Simulation summary

Crystal; Symmetry; System; Method; ⁷³Ge quadrupolar coupling constant [MHz]; Site spin magnetisation (Voronoi-cell integration) [electrons]
α-quartz GeO2; P3121; Al_Ge-N_O associate, charge +1, spin 1/2, about C1 symmetry, nucleus: Ge with 4 O at 1.72 to 1.88 Å, 2.92 Å from the atom with the most spin; PBEsol on HSE06 geometries; -53.7; 0.004